DFT results

crystal & space group & functional & result \\
\hline
Y$_{3}$UN$_{4}$ & Pm$\bar{3}$m, #221 & r2SCAN & largest local moment 1.58 μ_B; volume magnetization μ$_{0M}$ 0.00 T; magnitude of the spin polarization at the Fermi level 0.0 % \\
Rb2PtI4Cl2 & I4/mmm & r²SCAN+rVV10 & ΔH$_{f}$ -1.10 eV/atom \\